{"compound": "ReMnRa2O6", "space_group": "Fm-3m", "method": "r2SCAN meta-GGA", "site magnetic moment (max.) [μB]": 4.18, "magnetisation μ0M [T]": 0.33, "absolute spin polarisation at the Fermi level [%]": 100, "energy by which FM order is favored over the best competing order [meV per magnetic atom]": 75}
{"compound": "CoK2O3", "space_group": "Cmce", "method": "HSE06 hybrid DFT", "site magnetic moment (max.) [μB]": 2.96, "magnetisation μ0M [T]": 0.00, "energy by which FM order is favored over the best competing order [meV per magnetic atom]": -212}
{"compound": "MnRbF5", "space_group": "P4/m", "method": "r²SCAN+U", "site magnetic moment (max.) [μB]": 2.44, "magnetisation μ0M [T]": 0.00, "energy by which FM order is favored over the best competing order [meV per magnetic atom]": -8}
{"compound": "MoVSr2O6", "space_group": "I4/m", "method": "r²SCAN+U", "site magnetic moment (max.) [μB]": 0.97, "magnetisation μ0M [T]": 0.00, "energy by which FM order is favored over the best competing order [meV per magnetic atom]": -61}
{"compound": "Ni2MnRhO6", "space_group": "R3", "method": "r2SCAN meta-GGA", "site magnetic moment (max.) [μB]": 2.43, "magnetisation μ0M [T]": 0.00, "absolute spin polarisation at the Fermi level [%]": 100, "energy by which FM order is favored over the best competing order [meV per magnetic atom]": -51}
{"compound": "NaGdMnF6", "space_group": "P3", "method": "DFT (PBE)", "site magnetic moment (max.) [μB]": 6.82, "magnetisation μ0M [T]": 0.00, "energy by which FM order is favored over the best competing order [meV per magnetic atom]": -2}
{"compound": "CaMn3O6", "space_group": "R3", "method": "r2SCAN meta-GGA", "site magnetic moment (max.) [μB]": 3.85, "magnetisation μ0M [T]": 0.00, "energy by which FM order is favored over the best competing order [meV per magnetic atom]": -41}
{"compound": "MnCs5O4", "space_group": "P-1", "method": "r2SCAN meta-GGA", "site magnetic moment (max.) [μB]": 2.98, "magnetisation μ0M [T]": 0.00, "energy by which FM order is favored over the best competing order [meV per magnetic atom]": -44.1}
{"compound": "MnCsO2", "space_group": "I41/amd", "method": "r²SCAN+U", "site magnetic moment (max.) [μB]": 3.35, "magnetisation μ0M [T]": 0.58, "absolute spin polarisation at the Fermi level [%]": 100, "energy by which FM order is favored over the best competing order [meV per magnetic atom]": 100}
{"compound": "VO", "space_group": "Cmcm", "method": "r2SCAN meta-GGA", "site magnetic moment (max.) [μB]": 2.02, "magnetisation μ0M [T]": 0.00}
{"compound": "MoFeMg2O6", "space_group": "P1", "method": "r²SCAN+U", "site magnetic moment (max.) [μB]": 3.34, "magnetisation μ0M [T]": 0.00, "energy by which FM order is favored over the best competing order [meV per magnetic atom]": -4.4}
{"compound": "TcCs2I6", "space_group": "Fm-3m", "method": "r2SCAN meta-GGA", "site magnetic moment (max.) [μB]": 2.40, "magnetisation μ0M [T]": 0.00, "energy by which FM order is favored over the best competing order [meV per magnetic atom]": -8}
{"compound": "BaCrS2", "space_group": "P4/nmm", "method": "DFT (PBE)", "site magnetic moment (max.) [μB]": 3.04, "magnetisation μ0M [T]": 0.00, "energy by which FM order is favored over the best competing order [meV per magnetic atom]": -9}
{"compound": "Fe2Co3Ca3O12", "space_group": "Ia-3d", "method": "r²SCAN+U", "site magnetic moment (max.) [μB]": 3.83, "magnetisation μ0M [T]": 0.25, "energy by which FM order is favored over the best competing order [meV per magnetic atom]": -307}
{"compound": "NH4FeO2", "space_group": "I-42d", "method": "r2SCAN meta-GGA", "site magnetic moment (max.) [μB]": 3.53, "magnetisation μ0M [T]": 0.00, "energy by which FM order is favored over the best competing order [meV per magnetic atom]": -441}
{"compound": "Al8NiFe4", "space_group": "R-3m", "method": "r2SCAN meta-GGA", "site magnetic moment (max.) [μB]": 2.45, "magnetisation μ0M [T]": 0.00, "absolute spin polarisation at the Fermi level [%]": 0.0, "energy by which FM order is favored over the best competing order [meV per magnetic atom]": -8}
{"compound": "FeMnO3", "space_group": "R3", "method": "r²SCAN+U", "site magnetic moment (max.) [μB]": 4.06, "magnetisation μ0M [T]": 0.23, "energy by which FM order is favored over the best competing order [meV per magnetic atom]": -115}
{"compound": "ReNaF6", "space_group": "Fm-3m", "method": "r2SCAN meta-GGA", "site magnetic moment (max.) [μB]": 0.91, "magnetisation μ0M [T]": 0.00, "energy by which FM order is favored over the best competing order [meV per magnetic atom]": -1}
{"compound": "Mn2KN2", "space_group": "I4/mmm", "method": "r2SCAN meta-GGA", "site magnetic moment (max.) [μB]": 3.04, "magnetisation μ0M [T]": 0.00, "absolute spin polarisation at the Fermi level [%]": 0.0}
{"compound": "K2WCl6", "space_group": "C2/m", "method": "r²SCAN+U", "site magnetic moment (max.) [μB]": 1.26, "magnetisation μ0M [T]": 0.00, "energy by which FM order is favored over the best competing order [meV per magnetic atom]": -2}
{"compound": "V2PdS4", "space_group": "P-1", "method": "r2SCAN meta-GGA", "site magnetic moment (max.) [μB]": 1.51, "magnetisation μ0M [T]": 0.00, "energy by which FM order is favored over the best competing order [meV per magnetic atom]": -20.4}
{"compound": "CrNa3P2", "space_group": "Ibam", "method": "r²SCAN+rVV10", "site magnetic moment (max.) [μB]": 2.81, "magnetisation μ0M [T]": 0.27, "absolute spin polarisation at the Fermi level [%]": 100, "energy by which FM order is favored over the best competing order [meV per magnetic atom]": 7.8}
{"compound": "FeP2O7", "space_group": "C2", "method": "r²SCAN+U", "site magnetic moment (max.) [μB]": 3.98, "magnetisation μ0M [T]": 0.40}
{"compound": "MoAgO2F4", "space_group": "C2/m", "method": "r²SCAN+U", "site magnetic moment (max.) [μB]": 0.57, "magnetisation μ0M [T]": 0.00}
{"compound": "CoFeO5P", "space_group": "C2/c", "method": "r2SCAN meta-GGA", "site magnetic moment (max.) [μB]": 3.82, "magnetisation μ0M [T]": 0.00, "energy by which FM order is favored over the best competing order [meV per magnetic atom]": -99}
{"compound": "Be3Ru2Co", "space_group": "P63/mmc", "method": "r2SCAN meta-GGA", "site magnetic moment (max.) [μB]": 0.50, "magnetisation μ0M [T]": 0.05, "absolute spin polarisation at the Fermi level [%]": 1, "energy by which FM order is favored over the best competing order [meV per magnetic atom]": 5}
{"compound": "RuVF8", "space_group": "P-1", "method": "r²SCAN+U", "site magnetic moment (max.) [μB]": 1.05, "magnetisation μ0M [T]": 0.00, "energy by which FM order is favored over the best competing order [meV per magnetic atom]": -5}
{"compound": "Cr2S15", "space_group": "R3", "method": "DFT (PBE)", "site magnetic moment (max.) [μB]": 2.42, "magnetisation μ0M [T]": 0.00, "energy by which FM order is favored over the best competing order [meV per magnetic atom]": -41}
{"compound": "Cd2MnSr2As2O2", "space_group": "I4/mmm", "method": "r2SCAN meta-GGA", "site magnetic moment (max.) [μB]": 4.01, "magnetisation μ0M [T]": 0.00, "energy by which FM order is favored over the best competing order [meV per magnetic atom]": -27}
{"compound": "Mn2B6O11", "space_group": "P4bm", "method": "r²SCAN+U", "site magnetic moment (max.) [μB]": 4.28, "magnetisation μ0M [T]": 0.00, "energy by which FM order is favored over the best competing order [meV per magnetic atom]": -15}
{"compound": "FeCu2LiO4", "space_group": "C2/c", "method": "r2SCAN meta-GGA", "site magnetic moment (max.) [μB]": 3.76, "magnetisation μ0M [T]": 0.00, "energy by which FM order is favored over the best competing order [meV per magnetic atom]": -5}
{"compound": "CaFeCrO4", "space_group": "Pnma", "method": "r²SCAN+U", "site magnetic moment (max.) [μB]": 3.96, "magnetisation μ0M [T]": 0.32, "energy by which FM order is favored over the best competing order [meV per magnetic atom]": -47}